DFT results

According to PBEsol ΔSCF on r²SCAN+rVV10 geometries, a surface Zn atom (bonded to 3 O, and to N of the adsorbate; 1.5 Å below the adsorbate-free surface's top heavy atom) beside intact adsorbed Hf(NMe2)4 on bare amorphous InGaZnO4 (coverage 0.86 per nm²) (remark: its lab check passed, but had no case like this; one small patch, and a learned potential made the glass; partly dissociated, with a bond stretched by over 18%) has a XPS chemical shift of Zn 2p3/2 from the substrate component of 0.29 eV.

At the r²SCAN+rVV10 level, the reaction OH(surface) + 1/2 Cl2(g) → Cl(surface) + 1/2 O2(g) + 1/2 H2(g) on 4H-SiC(0001) with 1 ML of OH atop Si, after OH-to-Cl exchange at 6.1 sites per nm² (simulation cell with a 0.98 nm² cross-section parallel to the surface) (remark: this method missed its lab check on metals; on the hexagonally stacked one of this polytype's two terraces; the starting surface has a lower form) shows a mean energy of reaction for building up this coverage from zero of 2.00 eV.

According to B2GP-PLYP-D3(BJ)//ωB97X-D3(BJ), the electron-induced ion-pair dissociation of gaseous GaCl2(OSiH3) into the GaCl2⁻ anion and a rearranged SiH3O⁺ cation (remark: not checked against measurements) has a thermochemical onset at 0 K of 7.59 eV.

According to PBEsol, polar o-ZrO2 with 3.12% of the cations replaced by Mg and 1.56% of the O sites left vacant as compensation ((111) film, ε_xx = ε_yy = 0%, single SQS cell (Zr31MgO63)) (remark: not checked against measurements) has a one third of the trace of the static dielectric tensor at fixed strain of 26.3, a static dielectric constant normal to the film at fixed strain of 26.7, an average high-frequency dielectric constant ε_∞ of 5.43, an ε_11^S (static, a = long axis) of 22.3, a low-frequency dielectric constant along [010], clamped cell of 28.3 and a static k value along the polar c axis at fixed strain of 28.3.